DFT results

AgAuHg2S2 (P-1) by MACE-MPA-0 (machine-learned potential) (remark: doubtful: the cell and its end members may not have kept one structure) => AuHgS–AgHgS mixing energy (C2/m endmembers as reference) -8.800 meV/atom